First-principles data

With r2SCAN+rVV10, we obtain for a top La atom (originally bonded to 9 F) carrying 1 CH3CN on (0001) surface of LaF3 (1.33 nm² cell) a La Bader charge of 2.40 e, a total ligand charge from Bader analysis of 0.04 e, a Δz(La), outward positive of 0.10 Å, a minimum La-surface bond length of 2.40 Å and a number of bonds still linking the La atom to the surface of 9.